crystal & symmetry & case & method & density of states within about 0.2 eV of the Fermi level [states/eV per atom] \\
\hline
Pt3Se4Te2 & P3m1, trigonal & uniaxial ε_[11-20] = +1.6%, ε_⊥ = 0 & HSEsol & 0.236 \\